hexagonal NaLiS2 [P63/mmc, No. 194], +1.5% biaxial strain in the (0001) plane by RPBE → total energy per atom referenced to zero strain 1.677 meV atom⁻¹, avg. in-plane stress (+ = tension) 0.962 GPa
tetragonal Rb2Sn2O5 [P4/mmm, No. 123], +2.4% uniaxial strain along [100], other dimensions held by SevenNet-0 (machine-learned potential) → total energy per atom referenced to zero strain 4.350 meV atom⁻¹, σ_uniaxial (tensile > 0) 3.407 GPa